Calculated properties

Formula & Space group & System & Method & Remark & Result & expt. \\
\hline
Ru atom inserted into amorphous GeSe2 & - & cell average, taking the minimum-energy configuration from each cell & PBEsol on r²SCAN geometries & not checked against measurements; a learned potential made the glass; the guest binds to a flaw of the glass in some cells; an electronic state is unsure; this method may prefer other sites; inside a band & transition level above valence band (0/-1) 0.99 eV & - \\
3C-carborundum & F-43m & erbium substituting for carbon & hybrid DFT (HSE06) & a less sure level; a lower state may be missing; a charge may not be stable; not checked against measurements; 4f levels left out & transition level above valence band (+2/+1) 1.64 eV; transition level below conduction band (+2/+1) 0.58 eV & - \\
alpha-gallia & R-3c & Sn_Ga & HSE06 + a hydrogenic model with r²SCAN's band mass & the host's gap may be too narrow; this method missed its lab check & transition level above valence band (+1/0) 4.62 eV; transition level below conduction band (+1/0) 0.02 eV & Ga2O3 (β, C2/m): defect level below the conduction band = 10 meV (for Sn, donor, activation energy) \\
Nb on Mo's site in free-standing monolayer 2H-MoTe2 & - & - & hybrid DFT (HSE06) & depends on the cell's size; such values missed their lab check & transition level above valence band (+1/0) -0.19 eV; transition level below conduction band (+1/0) 1.76 eV; transition level relative to the vacuum level (+1/0) -5.40 eV & - \\
W on Se's site in free-standing monolayer WSe2 (2H) under 2% biaxial tension & - & - & dielectric-dependent range-separated hybrid r²SCAN & such values missed their lab check & transition level above valence band (0/-1) 1.66 eV; transition level below conduction band (0/-1) 0.63 eV; transition level relative to the vacuum level (0/-1) -4.19 eV & - \\
HfZrO4 & Pc & vacancy of O next to a vacancy of O, an ordered alloy, in its lowest form at each charge & DFT (r2SCAN) & its two charges lie on unlike sites or axes; not checked against measurements & transition level above valence band (0/-2) 4.13 eV; pressure coefficient of the transition level's height above the valence band (0/-2) 13 meV/GPa; pressure coefficient of the transition level's depth below the conduction band (0/-2) 0 meV/GPa & - \\
tetragonal magnesium fluoride & - & P_i & G0W0 from r²SCAN + r²SCAN relaxation energies & a lower state may be missing; the host's gap may be too narrow; not converged with the cell's size; not checked against measurements & transition level above valence band (+1/0) 7.68 eV; transition level above valence band (0/-1) 8.40 eV & - \\
anosovite-type tantalum(V) nitride & - & Mg_i & DD-RSH-CAM + a hydrogenic model with r²SCAN's band mass & a lower state may be missing; this method missed its lab check & transition level above valence band (+2/+1) 2.29 eV; transition level below conduction band (+2/+1) 0.01 eV; transition level above valence band (+1/0) 2.30 eV; transition level below conduction band (+1/0) 0.00 eV & - \\
α-quartz silicon dioxide & - & Au_Si, overall spin moment 0 μB when the defect charge is -1, 1 μB when it is -2 & DFT (r2SCAN) & this method missed its lab check & transition level above valence band (-1/-2) 4.96 eV; transition level below conduction band (-1/-2) 1.65 eV & - \\
α-aluminum trifluoride & - & Ti_i & DD-RSH-CAM & a lower state may be missing; less sure for a partly filled d or f shell; the host's gap may be too wide; this method missed its lab check & transition level above valence band (0/-1) 12.40 eV; transition level below conduction band (0/-1) 3.12 eV; transition level above valence band (-1/-2) 13.18 eV; transition level below conduction band (-1/-2) 2.34 eV & - \\
free-standing GaSe monolayer with S at the Se site & - & - & dielectric-dependent range-separated hybrid r²SCAN & the defect holds the carrier little better than the perfect sheet does; such values missed their lab check & transition level above valence band (+1/0) 0.17 eV; transition level below conduction band (+1/0) 3.57 eV; transition level relative to the vacuum level (+1/0) -6.63 eV; transition level above valence band (0/-2) 3.87 eV; transition level below conduction band (0/-2) -0.13 eV; transition level relative to the vacuum level (0/-2) -2.93 eV & - \\
ZrO2 & Pca21 & As on Zr's site & r²SCAN with HSE06 band edges & the host's gap may be too narrow; this method missed its lab check & transition level above valence band (+1/-1) 2.48 eV; transition level below conduction band (+1/-1) 3.02 eV & - \\
ZrSiO4 & I41/amd & F on O's site & DD-RSH-CAM & this method missed its lab check & transition level above valence band (+1/-1) 6.56 eV; transition level below conduction band (+1/-1) 1.42 eV & - \\
F substitutional at the S site of freestanding single-layer 1T-HfS2 & - & - & hybrid DFT (HSE06) & a shallow level, mostly set by the cell's size; depends on the cell's size; such values missed their lab check & transition level above valence band (+1/0) 1.94 eV; transition level below conduction band (+1/0) 0.25 eV; transition level relative to the vacuum level (+1/0) -5.12 eV & - \\
rhombohedral indium monoselenide & - & Cl_i & DD-RSH-CAM & a lower state may be missing; this method missed its lab check & transition level above valence band (+1/-1) 1.20 eV; transition level below conduction band (+1/-1) 0.25 eV & - \\
polar orthorhombic hafnium dioxide & Pca21 & Cr_i & hybrid DFT (HSE06) & a lower state may be missing; less sure for a partly filled d or f shell; a charge may not be stable; an unsure finite-size correction; the carriers may be the host's own; the host's gap may be too narrow; this method missed its lab check & transition level above valence band (+5/+4) 0.00 eV; transition level below conduction band (+5/+4) 6.07 eV & - \\